Calculated properties

Compound  Space group  Theory  ΔEf [eV atom⁻¹]
potassium hexafluororhodate(IV)  P-3m1  SevenNet-l3i5 (machine-learned potential)  -2.25